{"formula": "monoclinic HfO2", "sg": "P21/c", "case": "La on Hf's site next to Si on Hf's site", "xc": "hybrid DFT (HSE06)", "metastable transition level above valence band (+1/0) [eV]": 0.33, "metastable transition level below conduction band (+1/0) [eV]": 5.36, "metastable transition level above valence band (-1/-2) [eV]": 5.33, "metastable transition level below conduction band (-1/-2) [eV]": 0.36}
{"formula": "HfZrO4", "sg": "Pc", "case": "Si on Hf's site next to W on Hf's site, an ordered alloy", "xc": "hybrid DFT (HSE06)", "metastable transition level above valence band (-1/-2) [eV]": 5.09, "metastable transition level below conduction band (-1/-2) [eV]": 0.49, "metastable transition level above valence band (-4/-5) [eV]": 5.47, "metastable transition level below conduction band (-4/-5) [eV]": 0.11}
{"formula": "m-zirconia", "case": "Mg–Cl defect pair (MgZr–ClO)", "xc": "hybrid DFT (HSE06)", "metastable transition level above valence band (+3/+2) [eV]": 1.08, "metastable transition level below conduction band (+3/+2) [eV]": 4.13, "metastable transition level above valence band (0/-1) [eV]": 0.88, "metastable transition level below conduction band (0/-1) [eV]": 4.33}
{"formula": "α-quartz silica", "sg": "No. 154", "case": "Na interstitial defect (Naᵢ)", "xc": "DFT (r2SCAN)", "metastable transition level above valence band (+1/0) [eV]": 6.42}
{"formula": "β-gallium oxide", "case": "S–In defect pair (SO–InGa)", "xc": "DFT (r2SCAN)", "metastable transition level above valence band (+3/+2) [eV]": -0.27, "metastable transition level above valence band (+2/+1) [eV]": 0.93, "metastable transition level above valence band (+1/0) [eV]": 0.43}
{"formula": "α-alumina", "case": "Ge–Ge defect pair (GeAl–GeAl)", "xc": "hybrid DFT (HSE06)", "metastable transition level above valence band (+2/+1) [eV]": 5.40, "metastable transition level below conduction band (+2/+1) [eV]": 2.70, "metastable transition level above valence band (+1/0) [eV]": 4.71, "metastable transition level below conduction band (+1/0) [eV]": 3.39, "metastable transition level above valence band (0/-1) [eV]": 6.49, "metastable transition level below conduction band (0/-1) [eV]": 1.62}